Task: estimate the PET-OMAD-S (machine-learned potential) result for Ga2B2P3Sb (space group R3m).
Answer: Voigt–Reuss–Hill shear modulus 59.89 GPa, aggregate Young's modulus Y (VRH) 149.0 GPa, single-crystal elastic constant C11 178.7 GPa, single-crystal elastic constant C12 58.00 GPa, single-crystal elastic constant C13 44.36 GPa and single-crystal elastic constant C33 225.2 GPa

Q: What does r2SCAN give for Mg3Te2S (space group Cc) (-1.5% biaxial strain in the (001) plane)?
A: The a is 7.462 Å, the length of lattice vector b is 12.96 Å, the lattice constant c is 7.606 Å, the D$_{calc}$ is 3.433 g cm⁻³, the avg. NN distance r$_{NN}$ is 2.559 Å and the d$_{min}$(Mg–first shell) is 2.456 Å.

Q: What does PET-OMat-S (machine-learned potential) give for CdTlAsSe (space group #160)?
A: The E$_{form}$ is -0.23 eV/atom.

Task: estimate the PBEsol result for Y$_{2}$Cu$_{3}$Zn (space group #166).
Answer: ab-plane ρ × λ 11.33 10⁻¹⁶ Ω m², ρ$_{0λ}$ along c 11.89 10⁻¹⁶ Ω m², VRH Poisson's ratio 0.313, v$_{L}$ (polycrystal) 4.504 km s⁻¹, S-wave velocity of the polycrystalline material 2.349 km s⁻¹ and θ$_{D}$ from elastic constants 305.4 K

Q: What does PET-OMat-S (machine-learned potential) give for Zn$_2$BeHgS$_4$ (space group No. 160)?
A: The lowest zone-centre optic mode frequency (negative when imaginary) is 30.10 cm-1, the Tr(κ$_{L}$)/3 at 300 K is 2.222 W/m·K, the phonon thermal conductivity κ$_{ph}$ in the plane normal to c at 300 K is 2.976 W/m·K, the κ$_{L}$,c(300 K) is 0.715 W/m·K and the lattice thermal conductivity (κ$_{xx}$ + κ$_{yy}$ + κ$_{zz}$)/3 at 300 K with one isotope per element is 2.287 W/m·K.

Task: estimate the PET-OMat-S (machine-learned potential) result for CuHg2GaTe2S2 (space group P1).
Answer: Voigt–Reuss–Hill shear modulus 19.56 GPa, aggregate Young's modulus Y (VRH) 51.52 GPa, maximum zone-centre vibrational frequency of the computational cell 296.9 cm-1, mixing energy relative to CuHg$_{2}$GaTe$_{4}$ and CuHg$_{2}$GaS$_{4}$ in the I-4 structure 19.86 meV/atom, VRH Poisson's ratio 0.317 and v$_{L}$ (polycrystal) 3.341 km s⁻¹

Task: estimate the SevenNet-l3i5 (machine-learned potential) result for HfTiNbZn (space group P4mm).
Answer: lowest zone-centre optic mode frequency (negative when imaginary) 96.14 cm-1

Task: estimate the SCAN+rVV10 result for Hf$_{3}$Ti$_{6}$CN$_{2}$ (space group #12).
Answer: mean atomic volume 14.8 Å3/atom

Q: What does MACE-MPA-0 (machine-learned potential) give for SrCaPt$_{2}$Ge$_{2}$Si$_{4}$ (space group #38)?
A: The S-wave velocity of the polycrystalline material is 2.241 km s⁻¹ and the θ$_{D}$ from elastic constants is 280.1 K.

Task: estimate the LDA result for Y$_{2}$CuAgSn (space group #38).
Answer: mean atomic volume 21.1 Å3/atom

Task: estimate the LDA result for SrSnWO$_{6}$ (space group #149) (remark: doubtful: it includes the strain energy of another functional's geometry).
Answer: E$_{form}$ -2.57 eV/atom

Q: What does PBEsol give for BaRuCdH$_{6}$ (space group #8)?
A: The lowest zone-centre optic mode frequency (negative when imaginary) is 81.26 cm-1.

Q: What does PBEsol on HSE06 bands + spin-orbit coupling give for WSSe (space group #160) (+1.5% biaxial strain in the (0001) plane) (remark: doubtful)?
A: The electron mobility averaged over all directions at 300 K is 268.2 cm²/(V s) and the mean electron mobility in the plane of strain at 300 K is 401.9 cm²/(V s).

Q: What does PET-OMAD-S (machine-learned potential) give for NaRbTe (space group #216)?
A: The lowest zone-centre optic mode frequency (negative when imaginary) is 97.29 cm-1.

Task: estimate the PBEsol result for TiTa$_{3}$C$_{2}$ (space group #156) (remark: without LO-TO splitting).
Answer: highest optical phonon frequency at Γ 668 cm-1

Task: estimate the HLE17 result for Pb₆SSeTe₄ (space group P3m1).
Answer: hole effective mass (harmonic mean over directions) 0.269 m0